## Bi2BrF7 (Cm)
r²SCAN+rVV10 results
crystallographic density D_x: 6.86 g/cm³
decomposition energy (negative if stable): 104 meV atom⁻¹
cohesive energy per atom: 3.44 eV/atom